Crystal & Space group & Theory & Remark & Enthalpy of mixing ΔH$_{mix}$ from the Cmm2 end members MgZn$_3$Se$_2$Te$_2$ and MgZn$_3$Se$_2$S$_2$ [meV atom⁻¹] \\
\hline
MgZn3Se2TeS & Cm & rev-vdW-DF2 & doubtful: it includes the strain energy of another functional's geometry & 15.14 \\